Within transition-state theory on optB88-vdW//r²SCAN+rVV10, the reaction [C2H3O2]* + RuCpEt(CO)2 → [C2H3O2]Ru(C5H5)Et(CO)* + CO (RuCpEt(CO)2 = dicarbonyl(cyclopentadienyl)(ethyl)ruthenium) at a full inhibitor layer of acetic acid (bound by AcOH → C2H3O2* + ½ H2; 5.6 per nm²), less one molecule per cell, on bare TiN(100) slab (1.78 nm² cell, gas at 10 Pa) (remark: not checked against measurements; from a constrained structure, not a true saddle; with estimated vibrations) is found to have a log10 of the rate constant of the reaction from the adsorbed state in s⁻¹ (250 °C) of -21.3.
The reaction Mo(PhEt)(PhEt·H)* + H2 → MoH(PhEt)(PhEt·H)* + H* (with that H on an atom that held the fragment) on methylated amorphous SiO2 (a model of SiOCH), with 2.8 Si-CH3 and 1.4 OH per nm², carrying the product of O-H* + Mo(PhEt)2 → O-Mo(PhEt)(PhEt·H)* (1.45 nm² cell, gas at 10 Pa) was studied in transition-state theory on optB88-vdW//r²SCAN+rVV10 (remark: not checked against measurements; a lower path may exist; one patch of a glass that a learned potential made; the precursor's own reaction is doubtful; the slab may have a lower form; with estimated vibrations), where its log10 of the rate constant of the reaction from the adsorbed state in s⁻¹ (250 °C) equals -0.7.